Simulation summary

Within hybrid DFT (HSE06), cubic magnesium telluride (MgTe) (space group Fm-3m, No. 225) is found to have an onset of strong absorption (10 per μm) of 3.086 eV, a reflectance at 589 nm of 25.48 %, a refractive index at 589 nm of 3.038, an extinction coefficient at 589 nm of 0.000, a refractive index at 193 nm of 1.841 and an extinction coefficient at 193 nm of 2.950.

Within hybrid DFT (HSE06), rhombohedral cadmium metastannate (CdSnO<sub>3</sub>) (space group R-3c, No. 167) is found to have an onset of strong absorption (10 per μm) of 4.274 eV, a reflectance at 589 nm of 10.85 %, a refractive index at 589 nm of 1.982, an extinction coefficient at 589 nm of 0.000, a refractive index at 193 nm of 2.154 and an extinction coefficient at 193 nm of 0.364.

cubic BeHg<sub>3</sub>S<sub>4</sub> (space group P-43m, No. 215) was studied in optB86b-vdW, where its onset of strong absorption (10 per μm) equals 1.975 eV, its reflectance at 589 nm equals 33.65 %, its refractive index at 589 nm equals 3.620, its extinction coefficient at 589 nm equals 0.691, its refractive index at 193 nm equals 2.071 and its extinction coefficient at 193 nm equals 1.413.

Within rev-vdW-DF2, orthorhombic Bi<sub>3</sub>Sb<sub>5</sub>O<sub>4</sub>S<sub>8</sub> (space group Imm2, No. 44) is found to have an onset of strong absorption (10 per μm) of 0.993 eV, a reflectance at 589 nm of 47.80 %, a refractive index at 589 nm of 3.608, an extinction coefficient at 589 nm of 2.532, a refractive index at 193 nm of 1.062 and an extinction coefficient at 193 nm of 1.874.

In2CrO6 (space group I-42m) was studied in GW (G₀W₀@r2SCAN), where its onset of strong absorption (10 per μm) equals 4.144 eV, its reflectance at 589 nm equals 14.66 %, its refractive index at 589 nm equals 2.241, its extinction coefficient at 589 nm equals 0.000, its refractive index at 193 nm equals 2.232 and its extinction coefficient at 193 nm equals 1.333.

Within DFT (r2SCAN), CsRbI2Cl12 (space group R-3m) is found to have an onset of strong absorption (10 per μm) of 2.477 eV, a reflectance at 589 nm of 21.55 %, a refractive index at 589 nm of 2.733, an extinction coefficient at 589 nm of 0.000, a refractive index at 193 nm of 0.855 and an extinction coefficient at 193 nm of 0.000.

cubic CuAgB<sub>2</sub>C<sub>8</sub>N<sub>8</sub> (space group F-43m, No. 216) was studied in hybrid DFT (HSE06), where its onset of strong absorption (10 per μm) equals 4.876 eV, its reflectance at 589 nm equals 5.534 %, its refractive index at 589 nm equals 1.615, its extinction coefficient at 589 nm equals 0.000, its refractive index at 193 nm equals 1.708 and its extinction coefficient at 193 nm equals 0.377.

NaAg3Al2B2S8 (space group C2) was studied in DFT (PBEsol), where its onset of strong absorption (10 per μm) equals 3.020 eV, its reflectance at 589 nm equals 23.16 %, its refractive index at 589 nm equals 2.855, its extinction coefficient at 589 nm equals 0.000, its refractive index at 193 nm equals 2.418 and its extinction coefficient at 193 nm equals 1.678.

monoclinic CoCuCr<sub>2</sub>O<sub>8</sub> (space group C2/m, No. 12) was studied in DFT (r2SCAN), where its onset of strong absorption (10 per μm) equals 0.700 eV, its reflectance at 589 nm equals 31.23 %, its refractive index at 589 nm equals 2.808, its extinction coefficient at 589 nm equals 1.353, its refractive index at 193 nm equals 1.693 and its extinction coefficient at 193 nm equals 1.502.

Within MS1, MgTeO4 (space group F-43m) is found to have an onset of strong absorption (10 per μm) of 4.303 eV, a reflectance at 589 nm of 4.145 %, a refractive index at 589 nm of 1.511, an extinction coefficient at 589 nm of 0.000, a refractive index at 193 nm of 1.472 and an extinction coefficient at 193 nm of 0.000.

orthorhombic Cs<sub>2</sub>MgZnAg<sub>2</sub>S<sub>4</sub> (space group C222, No. 21) was studied in DFT (PBEsol), where its onset of strong absorption (10 per μm) equals 3.113 eV, its reflectance at 589 nm equals 19.85 %, its refractive index at 589 nm equals 2.607, its extinction coefficient at 589 nm equals 0.005, its refractive index at 193 nm equals 1.856 and its extinction coefficient at 193 nm equals 1.555.

Within DFT (r2SCAN), a neutral B interstitial in RbMgBO3 (space group P213) (24-atom cell) is found to have an onset of strong absorption (10 per μm) of 5.298 eV, a reflectance at 589 nm of 6.873 %, a refractive index at 589 nm of 1.711, an extinction coefficient at 589 nm of 0.003, a refractive index at 193 nm of 1.780 and an extinction coefficient at 193 nm of 0.256.

triclinic InGaAlAsSb<sub>2</sub> (space group P1, No. 1) was studied in hybrid DFT (HSE06), where its onset of strong absorption (10 per μm) equals 2.074 eV, its reflectance at 589 nm equals 39.13 %, its refractive index at 589 nm equals 4.275, its extinction coefficient at 589 nm equals 0.518, its refractive index at 193 nm equals 1.122 and its extinction coefficient at 193 nm equals 2.549.

orthorhombic In<sub>5</sub>Sb<sub>3</sub>S<sub>3</sub> (space group Pmm2, No. 25) was studied in sX-LDA, where its onset of strong absorption (10 per μm) equals 1.848 eV, its reflectance at 589 nm equals 32.23 %, its refractive index at 589 nm equals 3.459, its extinction coefficient at 589 nm equals 0.729, its refractive index at 193 nm equals 1.064 and its extinction coefficient at 193 nm equals 1.910.

Within DFT (PBEsol), orthorhombic RbCsAu<sub>4</sub>As<sub>2</sub> (space group F222, No. 22) is found to have an onset of strong absorption (10 per μm) of 1.085 eV, a reflectance at 589 nm of 44.65 %, an extinction coefficient at 589 nm of 2.407, a refractive index at 193 nm of 1.465 and an extinction coefficient at 193 nm of 1.204.

Within DFT (LDA), Bi4SeTe5 (space group P2/m) is found to have an onset of strong absorption (10 per μm) of 1.129 eV, a reflectance at 589 nm of 69.31 %, a refractive index at 589 nm of 5.430, a refractive index at 193 nm of 1.629 and an extinction coefficient at 193 nm of 1.106.